1. hexagonal SnCu3 (0001) surface (P6_3/mmc, No. 194): r²SCAN γ_surf 1.03 J m⁻²
2. orthorhombic Pd2Te (110) surface (Cmc2_1, No. 36): r²SCAN γ_surf 0.52 J m⁻²
3. Ni3Sb (Pmmn), (021) surface, no spin: r²SCAN γ_surf 1.35 J m⁻²
4. C14 Laves phase KAu2 (P63/mmc), (0001) surface: r²SCAN γ_surf 0.39 J m⁻²
5. orthorhombic ZnNi9Sr2 (110) surface (Cmmm, No. 65): r²SCAN γ_surf 1.45 J m⁻²
6. orthorhombic Sc4SiS2 (131) surface (Cmcm, No. 63): r²SCAN+rVV10 γ_surf 1.27 J m⁻²
7. trigonal Ge2As2Te5 (0001) surface (P-3m1, No. 164): r²SCAN+D4 γ_surf 0.13 J m⁻²
8. trigonal ScAgSe2 (10-11) surface (P-3m1, No. 164): r²SCAN γ_surf 0.40 J m⁻²